freestanding Hf<sub>0.5</sub>Zr<sub>0.5</sub>O<sub>2</sub> membrane with (100) faces and 8 cation layers, derived from the tetragonal P42/nmc polymorph, indices in the a, b, c = 3.6, 3.6, 5.2 Å setting, Hf/Zr alternating plane by plane, after adsorption of 3 HF per side per 37 Å² cell; r2SCAN+rVV10 (remark: not checked against measurements; it may have no barrier to the lower form; sensitive to the arrangement of H; only metastable); (d_7,8 − d<sub>bulk</sub>)/d<sub>bulk</sub> for cation planes numbered from the face with higher E<sub>vac</sub> -6.8 %